DFT results

[r²SCAN+rVV10] a 3-atom Sn cluster on Ru(0001), with a full layer of H in fcc hollows, lowest form found, unreacted with the surface (remark: this method missed its lab check): mean adsorption energy per atom relative to free atoms (positive = exothermic) = 3.63 eV
[rev-vdW-DF2] Mn cluster with 3 atoms on H-covered Si(111), at one H per top Si atom, lowest-energy motif found, surface reactions not excluded (remark: the same calculation in r2SCAN+rVV10 missed its lab check; it reacts with the surface, and a lower structure may well be missing; its magnetic state differs between methods): mean adsorption energy per atom relative to free atoms (positive = exothermic) = 2.16 eV
[DFT (PBEsol)] 4-atom platinum cluster supported on β-Si₃N₄(101̄0) bearing 4.5 NH₂ and 4.5 NH per square nanometre, lowest-energy isomer identified, without surface reaction (remark: the same calculation in r2SCAN+rVV10 missed its lab check; rests on an intact structure that is metastable against reacting with the surface; the program warned about an electronic state): mean adsorption energy per atom relative to free atoms (positive = exothermic) = 4.45 eV